r²SCAN+U+V gives Mn2SnSeS3 [Amm2] (element: Mn) a mean r2SCAN linear-response U of 5.17 eV and a r2SCAN linear-response inter-site V averaged over the ligands of 0.30 eV. r²SCAN+U+V gives CuCrF6 [R-3] (element: Cu) a mean r2SCAN linear-response U of 5.95 eV and a r2SCAN linear-response inter-site V averaged over the ligands of 0.91 eV.